DFT results

1. anti-K2NiF4-type Sr₄Sb₂O: DFT-PBEsol mean electron effective mass 0.20 electron masses
2. trigonal InGeS₃ [P3̄1m]: DFT (LDA) mean electron effective mass 0.18 electron masses